DFT results

formula  space group  case  theory  electronic DOS in a window of about ±0.2 eV centered on the Fermi energy [states/eV per atom]
RuRh2  I4/mmm  (001) surface, 11.3 Å film  DFT-LDA  1.155
MgZr2N3(001)  Pnma, orthorhombic  film thickness 14.3 Å  HSEsol  0.181